[GGA-PBEsol] Co4MnSn2Ti (#123), 1 + 1 superlattice: average DOS within approximately ±0.4 eV of the Fermi level = 0.518 states/eV per atom, near-EF spin polarization = 26.04 %, max. atomic spin moment ms = 3.299 μB
[HSE] MnFeAl4 (P4/mmm): average volume per atom = 12.8 Å3/atom